La<sub>4</sub>As<sub>3</sub> (211) in I-43d, #220 was studied in GGA-PBEsol, where its surface energy equals 0.99 J m⁻².

Within r²SCAN, GdMgCu<sub>4</sub> in F-43m, #216 is found to have a V/N of 15.5 Å³/atom.

Within G0W0@r2SCAN, before the exciton, Ca<sub>2</sub>Sn<sub>3</sub>O<sub>8</sub> in C2/m, #12 is found to have a calculated G₀W₀ quasiparticle gap (excitonic effects neglected) of 5.05 eV.

Within r²SCAN, the (131) surface of Y5ScN6 in C2/m is found to have a surface energy of 1.12 J m⁻².